DFT results

RPBE predicts that the (100) surface of CuMgS₂ in C2/m (10.0 Å thin film) (remark: doubtful: it includes the strain energy of another functional's geometry) has a surface formation energy of 0.3 J/m².